Computed values

crystal; space group; case; expt.; method; result
InSbTe3; P21/m; -; -; r²SCAN+rVV10; "density 6.26 g/cm³; energy above competing phases 46 meV/atom; cohesive energy 2.82 eV/atom"
O9Re2V; Cmc2_1; -; -; HSE06; theoretical least direct gap 3.22 eV
Hf4N6Tb; Cmcm; -; -; r²SCAN; bulk modulus 229 GPa
AsBePSi; Cc; (010) slab, slab: large; -; the study of adsorption in HSE06+D4 (starting from r²SCAN's structures); "adsorption energy of O by HSE06+D4 0.06 eV; adsorption energy of S by HSE06+D4 -0.46 eV; adsorption energy of O less that of S by HSE06+D4 0.52 eV"
C12Cd11N24Pt; C2/m; (101) slab; -; r²SCAN; surface energy 0.36 J/m2
AgCd2GaSe4; I-42m; -; AgCd2GaSe4 (phase not stated): band gap = 1.74 eV (77 K, approximate value); r²SCAN+rVV10; theoretical band gap 0.88 eV
AgHg2AlS4; I-42m; Co on Al's site; -; r²SCAN, against HSE06's band edges; "defect's donor level, below the conduction-band bottom 1.16 eV; defect's acceptor level, above the valence-band top 0.84 eV; defect's deepest level, from the nearer band edge 0.73 eV"
Rb4Zn3F10; I4/mmm; -; -; r²SCAN+rVV10; volume 14.7 Å³/atom